Calculated properties

formula & space group & case & theory & result \\
\hline
CdSc2Se4 & Fd-3m & - & r²SCAN with the gap of HSE06, with independent particles & 532 nm k value of the film 0.07; optical constant n of the film at a wavelength of 532 nm 3.06 \\
LaNb7O12 & P21/c & (101) surface & r²SCAN+rVV10 & γ_surf 1.8 J/m^2 \\
SrS2 & I4/mcm & - & r²SCAN & lattice thermal conductivity along the a axis at 300 K from the Boltzmann transport equation with r2SCAN 4.83 W/mK; κph(300 K) parallel to b from the Peierls–Boltzmann equation at the r²SCAN level 4.83 W/mK; lattice thermal conductivity along the c axis at 300 K (BTE, r2SCAN) 4.31 W/mK; phonon mean free path at 50% cumulative lattice thermal conductivity at 300 K (BTE, r2SCAN) 21.8 nm; direction-averaged phonon thermal conductivity of the isotopically pure crystal at 300 K from the Boltzmann transport equation with r2SCAN 4.68 W/mK; fractional four-phonon contribution to the inverse lifetime of heat-carrying phonons at 300 K from Boltzmann transport theory at the r2SCAN level 7.3 % \\
Ni₃PdSi₄ & Pm & - & r²SCAN & bulk modulus B0 176 GPa \\